crystal & system & method & remark & shortest Mo_ads–Cu_surf bond distance [Å] \\
\hline
MoO2Cl2 adsorbed on bare Cu(100) & coverage 0.99 per nm², intact & vdW-DF2 & at best metastable, as a reacted form is lower in r2SCAN+rVV10 & 2.65 \\